When a sheet of Cu2WS2Se2 (+1.6% biaxial strain in its plane) is calculated with LDA (remark: doubtful), the ionization energy is 5.82 eV.
We ran LDA on a 2D sheet of MoSe₂ (molybdenum(IV) selenide) and found that its ionization energy is 5.57 eV.
We ran PBEsol on a sheet of SnSe and found that its ionization energy is 4.19 eV.
We ran MS2 on a 2D sheet of Li₄OI₂ and found that its ionization energy is 6.12 eV.
We ran rVV10 on a sheet of CaSn3O4 (remark: doubtful) and found that its ionization energy is 5.24 eV.
When a 2D sheet of MoSeTe is calculated with r2SCAN (remark: doubtful), the ionization energy is 5.74 eV.
When a 2D sheet of TaReS₄ is calculated with PBE, the ionization energy is 5.63 eV.
When a sheet of MoTe2 is calculated with HSEsol, the ionization energy is 5.30 eV.
We ran PBE on a sheet of ScSbSe2Te (+1% biaxial strain in its plane) (remark: doubtful) and found that its ionization energy is 6.06 eV.
When a 2D sheet of YInTe₂Cl₂ (biaxial strain ε_∥ = +4.8%) is calculated with HSE06 (remark: doubtful), the ionization energy is 6.47 eV.
We ran PBE on a 2D sheet of ScSbSeTe₂ (remark: doubtful) and found that its ionization energy is 5.79 eV.
We ran revPBE on a 2D sheet of PbMnCl₂I₂ (biaxial strain ε_∥ = +4.8%) and found that its ionization energy is 5.88 eV.
We ran PBE on a 2D sheet of ScCl₃ (scandium(III) chloride) and found that its ionization energy is 8.20 eV.
When a 2D sheet of ordered In₀.₅Ga₀.₅Se is calculated with PBE (remark: doubtful), the ionization energy is 5.61 eV.
When a sheet of Bi2Se3 (+3% biaxial strain in its plane) is calculated with HSE06, the ionization energy is 6.56 eV.
When a 2D sheet of TiSn₂S₃Se₃ (uniaxial strain of -1% parallel to the shortest primitive vector) is calculated with HSE06 (remark: doubtful), the ionization energy is 6.54 eV.
When a 2D sheet of SnGeBi₄Te₈ (biaxial strain ε_∥ = +3.6%) is calculated with PBE, the ionization energy is 5.21 eV.
When a 2D sheet of CrBr₃ (chromium(III) bromide) is calculated with LDA, the ionization energy is 6.36 eV.
When a 2D sheet of WPCl is calculated with PBEsol (remark: doubtful), the ionization energy is 6.40 eV.
When a 2D sheet of MoSTe (biaxial strain ε_∥ = -1%) is calculated with HSE06@PBE (remark: doubtful), the ionization energy is 4.64 eV.
We ran LDA on a 2D sheet of GeSb₂S₄ (uniaxially strained in-plane by -1.2%, normal to a shortest lattice vector) (remark: doubtful) and found that its ionization energy is 5.28 eV.
When a 2D sheet of VS₂ (vanadium(IV) sulfide) is calculated with r2SCAN (remark: doubtful), the ionization energy is 5.77 eV.
When a 2D sheet of PtTe₂ (platinum ditelluride) is calculated with PBE, the ionization energy is 4.77 eV.
We ran LDA on a 2D sheet of TaNbSe₂S₂I₄ (uniaxially strained in-plane by +1.5%, normal to a shortest lattice vector) and found that its ionization energy is 5.29 eV.